| crystal | case | method | remark | result |
|---|---|---|---|---|
| a-SiO2 (4.1 OH/nm²) | reaction O-H* + HfCp(NMe2)3 → O-Hf(C5H5)(NMe2)2* + HNMe2 (HfCp(NMe2)3 = (cyclopentadienyl)tris(dimethylamido)hafnium) at a full inhibitor layer of bis(dimethylamino)dimethylsilane (bound by SiMe2(NMe2)2 + H* → SiC4H12N* + C2H7N; 2.1 per nm²), less one molecule per cell,, 1.45 nm² surface unit cell | r2SCAN+rVV10 | one patch of a glass that a learned potential made; the reference layer relaxed to a lower form; the slab has a lower form | Bader charge of the reacting O atom at the transition state -1.54 e; Bader charge of the reacting H atom at the transition state 0.58 e; Bader charge of the reacting Hf atom at the transition state 2.36 e; Bader charge of the reacting N atom at the transition state -1.24 e |
| a-Al2O3 (7.2 OH/nm²) | reaction O-H* + MoCl5 → O-MoCl4* + HCl at a full inhibitor layer of butyl(dimethylamino)dimethylsilane (bound by SiMe2(nBu)(NMe2) + H* → SiC6H15* + C2H7N; 2.7 per nm²), less one molecule per cell,, 1.11 nm² surface unit cell | r2SCAN+rVV10 | an unconfirmed saddle; one patch of a glass that a learned potential made; the reference layer relaxed to a lower form; the slab has a lower form | Bader charge of the reacting O atom at the transition state -1.27 e; Bader charge of the reacting H atom at the transition state 0.51 e; Bader charge of the reacting Mo atom at the transition state 2.20 e; Bader charge of the reacting Cl atom at the transition state -0.52 e |
| a-HfO2 (6.7 OH/nm²) | reaction O-[C3H9Si]* + HfCl4 → O-HfCl3* + [C3H9Si]Cl at a full inhibitor layer of (dimethylamino)trimethylsilane (bound by SiMe3(NMe2) + H* → SiC3H9* + C2H7N; 2.5 per nm²), less one molecule per cell,, 1.19 nm² surface unit cell | r2SCAN+rVV10 | one patch of a glass that a learned potential made | Bader charge of the reacting O atom at the transition state -1.32 e; Bader charge of the reacting Si atom at the transition state 2.87 e; Bader charge of the reacting Hf atom at the transition state 2.54 e; Bader charge of the reacting Cl atom at the transition state -0.72 e |